Computed values

Crystal, Symmetry, Theory, Result
PdGeTe, Pmn2₁, r2SCAN+SOC, DOS within ~0.2 eV of EF 0.345 states/eV per atom
Sc₄O₂SbTe, P-6m2, HSE06 hybrid DFT, DOS within ~0.2 eV of EF 0.317 states/eV per atom
W₂ZrTiSi₂, I4mm, r2SCAN+SOC, DOS within ~0.2 eV of EF 0.439 states/eV per atom
Ir₃Ru, Pm-3m, r2SCAN meta-GGA, DOS within ~0.2 eV of EF 0.895 states/eV per atom; Fermi velocity averaged over the Fermi surface 6.657 10⁵ m/s; directionally averaged bare plasma frequency 10.13 eV; direction-averaged resistivity scaling figure of merit (ρ0λ) 3.998 10⁻¹⁶ Ω m²; energy per atom referenced to the I4/mmm structure -0.13 meV per atom